AgCuHgGeTe4 in I-4; r2SCAN+rVV10; ΔH_f: -0.10 eV atom⁻¹